Calculated properties

| crystal | case | functional | remark | result |
|---|---|---|---|---|
| aluminum antimonide | F atom occupying a Sb lattice site (FSb) | r2SCAN+rVV10 with HSE06 band edges | spin-orbit coupling matters here, and is left out | (+2/0) charge transition level above the VBM 0.35 eV; (+2/0) charge transition level below the CBM 1.40 eV; (0/−2) charge transition level above the VBM 1.14 eV; (0/−2) charge transition level below the CBM 0.62 eV |
| a vacancy of Mo in free-standing monolayer MoS2 (2H) under 4% biaxial tension | - | r2SCAN+rVV10+SOC | such values missed their lab check | (−1/−2) charge transition level above the VBM 1.46 eV; (−1/−2) charge transition level below the CBM -0.58 eV; vacuum-referenced (-1/-2) charge transition level -4.44 eV |
| monoclinic zirconium oxide | Re atom occupying a Zr lattice site (ReZr), spin state with total moment 0 μB for defect charge +3 and 1 μB for defect charge +2 | HISS | this method missed its lab check | (+3/+2) charge transition level above the VBM 1.65 eV; (+3/+2) charge transition level below the CBM 4.49 eV |
| magnesia | Co atom occupying a Mg lattice site (CoMg) | DD-RSH-CAM | less sure for a partly filled d or f shell; the host's gap may be too wide; this method missed its lab check | (+1/0) charge transition level above the VBM 2.96 eV; (+1/0) charge transition level below the CBM 5.57 eV; (0/−1) charge transition level above the VBM 7.57 eV; (0/−1) charge transition level below the CBM 0.96 eV |